An O atom (bonded to 4 Zn; 3.15 Å from the defect) at an O vacancy holding one H (charge -1; as H on metal; the missing O was bonded to 1 Ga and 2 Zn; nearest metals Zn at 1.8 Å, Zn at 2.1 Å, Zn at 2.7 Å, Zn at 2.7 Å and Ga at 2.9 Å) in Ga-Zn-O in the amorphous phase (Ga:Zn at. ratio 1:5) was studied in HSE06 on r²SCAN geometries (remark: such values missed their lab check; a learned potential made the glass; metals trap two of the electrons, and in HSE06 such forms are almost never as stable as charge +1; the sign means little, as η is near 1), where its electric quadrupole coupling constant C_Q of the O-17 nucleus equals -1.84 MHz. Within LDA, indium-doped TiO2 anatase with interstitial lithium (2 In in place of Ti and 2 Li_int in 8 formula units) (lowest in energy of the arrangements tried, cell shape and volume relaxed) (remark: the same calculation in r2SCAN+rVV10 missed its lab check; these methods wrongly put other TiO2 phases below rutile) is found to have a relative phase energy E − E(rutile) of 41.9 meV per formula unit.